[PBEsol on HSE06 geometries] α-Al2O3 (space group R-3c), interstitial H, charge 0, spin 1/2, about S6 symmetry (remark: this charge is never the stable one): net unpaired spin on all aluminum atoms combined = 0.03 electrons, net unpaired spin on all hydrogen atoms combined = 0.61 electrons, net unpaired spin on all oxygen atoms combined = 0.36 electrons
[r2SCAN on HSE06 geometries] silicon-I, complex formed by a substitutional Al atom and a substitutional S atom, net charge 0, electron spin 1/2, roughly Cs local symmetry: net unpaired spin on all aluminum atoms combined = 0.01 electrons, net unpaired spin on all sulfur atoms combined = 0.06 electrons, net unpaired spin on all silicon atoms combined = 0.93 electrons
[HSE06] wurtzite AlN (space group P63mc), vacancy of Al, charge -1, spin 1, about Cs symmetry: net unpaired spin on all aluminum atoms combined = 0.01 electrons, net unpaired spin on all nitrogen atoms combined = 2.00 electrons
[DD-PBE0 on HSE06 geometries] alpha-quartz SiO2 (space group P3221), Al on Si's site next to interstitial H, charge -1, spin 1/2, about C1 symmetry (remark: this charge is never the stable one): net unpaired spin on all aluminum atoms combined = 0.00 electrons, net unpaired spin on all hydrogen atoms combined = 0.84 electrons, net unpaired spin on all oxygen atoms combined = 0.16 electrons, net unpaired spin on all silicon atoms combined = 0.00 electrons
[PBEsol on HSE06 geometries] rutile (titanium dioxide), Al incorporated on the Ti sublattice, defect charge 0, electron spin 1/2, point symmetry ~C1: net unpaired spin on all aluminum atoms combined = 0.00 electrons, net unpaired spin on all oxygen atoms combined = 1.09 electrons, net unpaired spin on all titanium atoms combined = -0.09 electrons